* frankdicksonite (BaF₂), neutral interstitial lithium, cell size N_atoms = 24: PBEsol total spin moment per cell 1 μB, largest on-site spin moment 0.077 μB